Simulation summary

bare β-Mo2N(001), etch step CF4(g) → CF3 (on 3 Mo) + F (on 1 Mo) (CF4 breaking its C-F bond), 1.44 nm² cell
functional: r2SCAN+rVV10
remark: its electronic state is in doubt; r2SCAN+rVV10's magnetism here may be an artefact; the surface is metastable, as it has a lower form
Bader atomic charge of the reacting molybdenum atom in the transition-state structure: 1.14 e
Bader atomic charge of the reacting carbon atom in the transition-state structure: 2.24 e
Bader atomic charge of the reacting fluorine atom in the transition-state structure: -0.62 e